## rutile TiO$_2$, (111) film strained 50% of the way to the lattice of SnO2, space group Cc, the ideal rutile cell's axes a ≤ b, single domain at 0 K and fixed strain
r²SCAN+rVV10 with PBEsol's Born charges and ε∞ results
remark: this method missed its lab check; the cell is polar, so this may be a frozen ferroelectric's response; undoped rutile TiO2 comes out much too soft
lowest principal static permittivity: 121
middle principal static permittivity: 187
highest principal static permittivity: 375

## perovskite-structured CaTiO$_3$, 0% biaxial strain in the (001) film plane, Pnma symmetry, pseudocubic axes a ≤ b, one domain, cell shape and volume fixed, 0 K
PBEsol results
remark: the same calculation in r2SCAN+rVV10 missed its lab check; a very soft mode makes the permittivity uncertain normal to the film; functionals disagree over twofold along one direction; r2SCAN+rVV10 overestimates undoped CaTiO3's permittivity
lowest principal static permittivity: 640
middle principal static permittivity: 1060
highest principal static permittivity: 1600

## (100)-oriented TiO$_2$/GeO$_2$ superlattice in the rutile structure, alternating 1 and 3 cation planes, relaxed to zero stress, space group P2/m, ideal rutile axes, single-domain response at constant strain and 0 K
PBEsol results
remark: the same calculation in r2SCAN+rVV10 missed its lab check; undoped rutile TiO2 comes out much too soft
lowest principal static permittivity: 20.4
middle principal static permittivity: 24.0
highest principal static permittivity: 89.0

## CaTiO$_3$ perovskite with 2 Ga on Ti sites and 1 oxygen vacancy per 8 f.u., minimum-energy configuration among those sampled, fully optimized, Pm symmetry, a ≤ b ≤ c in pseudocubic notation, monodomain, clamped-cell response at 0 K
LDA results
remark: the same calculation in r2SCAN+rVV10 missed its lab check; functionals disagree over twofold along one direction; the cell is polar, so this may be a frozen ferroelectric's response; r2SCAN+rVV10 overestimates undoped CaTiO3's permittivity
lowest principal static permittivity: 60.4
middle principal static permittivity: 63.1
highest principal static permittivity: 118

## Be-substituted rocksalt MgO (8 Be_Mg per 16-f.u. cell), lowest-energy config. found, stress = 0, SG P1, pseudocubic a ≤ b ≤ c, single domain, 0 K, const. strain
r²SCAN+rVV10 with PBEsol's Born charges and ε∞ results
remark: this method missed its lab check; the rock-salt cell is probably only metastable; the rock-salt cell is far from its ideal form; r2SCAN+rVV10 misses the rise in permittivity seen in real (Be,Mg)O films
lowest principal static permittivity: 8.80
middle principal static permittivity: 9.21
highest principal static permittivity: 12.3

## perovskite (SrTiO$_3$)_4 cell with Sc occupying 1 and Ta occupying 1 of the Ti positions, lowest-energy config. found, stress = 0, SG P1, pseudocubic a ≤ b ≤ c, single domain, 0 K, const. strain
LDA results
remark: the same calculation in r2SCAN+rVV10 missed its lab check; a very soft mode makes the permittivity uncertain along one axis; functionals disagree over twofold along one direction; functionals disagree on how polar it is; the cell is polar, so this may be a frozen ferroelectric's response; omits the quantum motion that keeps real SrTiO3 non-polar
lowest principal static permittivity: 64.7
middle principal static permittivity: 212
highest principal static permittivity: 311

## CaTiO$_3$ in the perovskite structure with 1 Nb and 1 N substituting for Ti and O, respectively, per 8 f.u., lowest-energy config. found, stress = 0, SG P1, pseudocubic a ≤ b ≤ c, single domain, 0 K, const. strain
r²SCAN+rVV10 with PBEsol's Born charges and ε∞ results
remark: this method missed its lab check; functionals disagree on how polar it is; the cell is polar, so this may be a frozen ferroelectric's response; r2SCAN+rVV10 overestimates undoped CaTiO3's permittivity
lowest principal static permittivity: 106
middle principal static permittivity: 150
highest principal static permittivity: 200

## rutile TiO$_2$ supercell (8 formula units) with 1 Al substituting for Ti and 1 F for O, lowest-energy config. found, (110) film, 0% biaxial strain, SG Cm, ideal rutile axes a ≤ b, single-domain, 0 K, const. strain
LDA results
remark: the same calculation in r2SCAN+rVV10 missed its lab check; the cell is polar, so this may be a frozen ferroelectric's response; undoped rutile TiO2 comes out much too soft
lowest principal static permittivity: 69.2
middle principal static permittivity: 94.5
highest principal static permittivity: 122

## anatase cell of 8 TiO$_2$ units in which aluminum replaces 2 of the titanium atoms and 1 oxygen atom is missing, lowest arrangement found, (101) film at +2% biaxial strain, space group P-1, the ideal anatase cell's axes, single domain at 0 K and fixed strain
r²SCAN+rVV10 with PBEsol's Born charges and ε∞ results
remark: this method missed its lab check; for one orientation of the dopants
lowest principal static permittivity: 14.7
middle principal static permittivity: 19.3
highest principal static permittivity: 24.3

## perovskite LaScO3, (001) film at +1% biaxial strain, space group P21/m, pseudocubic axes a ≤ b, single domain at 0 K and fixed strain
LDA results
remark: not checked against measurements
lowest principal static permittivity: 28.0
middle principal static permittivity: 32.9
highest principal static permittivity: 33.9

## CaTiO$_3$ in the perovskite structure with 2 La and 2 Ga substituting for Ca and Ti, respectively, per 8 f.u., one quasi-random cell, stress-free, space group Pm, pseudocubic axes a ≤ b ≤ c, single domain at 0 K and fixed strain
r²SCAN+rVV10 with PBEsol's Born charges and ε∞ results
remark: this method missed its lab check; the perovskite cell's tilts and polarity may come from its cation order; functionals disagree over twofold along one direction; the cell is polar, so this may be a frozen ferroelectric's response; r2SCAN+rVV10 overestimates undoped CaTiO3's permittivity
lowest principal static permittivity: 76.3
middle principal static permittivity: 254
highest principal static permittivity: 272

## rutile TiO2 with 1 Al for Ti and 1 F for O in 8 formula units, lowest arrangement found, (110) film clamped to the lattice of RuO2, space group Cm, the ideal rutile cell's axes a ≤ b, single domain at 0 K and fixed strain
LDA results
remark: the same calculation in r2SCAN+rVV10 missed its lab check; the cell is polar, so this may be a frozen ferroelectric's response; undoped rutile TiO2 comes out much too soft
lowest principal static permittivity: 77.8
middle principal static permittivity: 107
highest principal static permittivity: 195

## Sr-substituted rocksalt MgO (4 Sr_Mg per 16-f.u. cell), single-domain crystal at 0 K modeled by one zero-stress SQS, strain held fixed, space group P1, pseudocubic lattice constants a ≤ b ≤ c
r²SCAN+rVV10 with PBEsol's Born charges and ε∞ results
remark: this method missed its lab check; the cell is polar, so this may be a frozen ferroelectric's response; r2SCAN+rVV10 misses the rise in permittivity seen in real (Be,Mg)O films
lowest principal static permittivity: 22.3
middle principal static permittivity: 38.5
highest principal static permittivity: 44.9

## TiO$_2$ (rutile phase, 16-f.u. supercell, 1 Ti replaced with Hf), stress-free, space group Fmmm, the ideal rutile cell's axes a ≤ b, single domain at 0 K and fixed strain
r²SCAN+rVV10 with PBEsol's Born charges and ε∞ results
remark: this method missed its lab check; a very soft mode makes the permittivity uncertain along one axis; functionals disagree over twofold along one direction; functionals disagree on whether it's polar; undoped rutile TiO2 comes out much too soft
lowest principal static permittivity: 480
middle principal static permittivity: 910
highest principal static permittivity: 1120

## coherent, periodic (111) multilayer of perovskite-phase SrTiO$_3$ and CaZrO$_3$, 1 and 1 cation planes in turn, stress-free, space group Pc, pseudocubic axes a ≤ b ≤ c, single domain at 0 K and fixed strain
r²SCAN+rVV10 with PBEsol's Born charges and ε∞ results
remark: this method missed its lab check; the cell is polar, so this may be a frozen ferroelectric's response; omits the quantum motion that keeps real SrTiO3 non-polar
lowest principal static permittivity: 53.2
middle principal static permittivity: 59.5
highest principal static permittivity: 62.6

## Be-substituted rocksalt MgO (4 Be_Mg per 16-f.u. cell), one quasi-random cell, (111) film clamped to the lattice of NbN, space group P1, pseudocubic axes a ≤ b ≤ c, single domain at 0 K and fixed strain
PBEsol results
remark: the same calculation in r2SCAN+rVV10 missed its lab check; the rock-salt cell is probably only metastable; the rock-salt cell is far from its ideal form; for one orientation of the dopants; r2SCAN+rVV10 misses the rise in permittivity seen in real (Be,Mg)O films
lowest principal static permittivity: 6.26
middle principal static permittivity: 8.11
highest principal static permittivity: 24.4